Compound; System; Theory; Remark; Result
amorphous InZnO_x (In/Zn = 1/2); In atom (bonded to 5 O at 2.06 to 2.19 Å), quenched, defect-free, sample ID 2; HSE06 on r2SCAN geometries; "such values missed their lab check, which had only other elements; a learned potential made the glass"; ¹¹⁵In quadrupolar coupling constant C_Q 139 MHz
densified amorphous SiO2; one Xe atom, at one cell's bottleneck, in a ring of 8 Si and 8 O atoms, centred 1.76 Å from the nearest atom of the undisturbed glass, closest contact Xe to O 2.69 Å; r2SCAN+rVV10; "not checked against measurements; the glass is a bond-switching model"; "gas permeation barrier, taken as the maximum insertion energy along the easiest path through the glass with respect to the free gas 3.15 eV; migration energy Em (deepest site to the peak of the lowest-barrier path across the glass) 3.17 eV; ΔZPE (permeation barrier) 0.02 eV"
O vacancy with two H inside, in amorphous InZnO (cation ratio In:Zn = 2:1); avg. over sites; HSE06; "a learned potential made the glass; not checked against measurements; in r2SCAN it would probably ionise first at some sites"; lowest Em for one H jump from metal to metal, charge 0 0.92 eV
gaseous IrCp(CO); name: carbonyl(cyclopentadienyl)iridium; ωB97M-V//ωB97X-D3(BJ); "the singlet is spin-contaminated, so the true gap may differ much; a ground state's spin is unsure"; relative electronic energy of the singlet (triplet = 0) 0.09 eV